DFT results

TASK predicts that Nb₅B₆ (niobium boride) (Cmmm) (in the setting with a < b) (remark: not checked against measurements) has a ballistic conductance per area (across the (001) plane) of 0.561 ×10¹⁵ S/m², a ballistic conductance per area (across the (100) plane) of 0.625 ×10¹⁵ S/m², a ballistic conductance per area (across the (010) plane) of 0.582 ×10¹⁵ S/m², a ballistic conductance per area (across the (110) plane) of 0.626 ×10¹⁵ S/m², a ballistic conductance per area (across the (101) plane) of 0.580 ×10¹⁵ S/m² and a ballistic conductance per area (across the (011) plane) of 0.561 ×10¹⁵ S/m².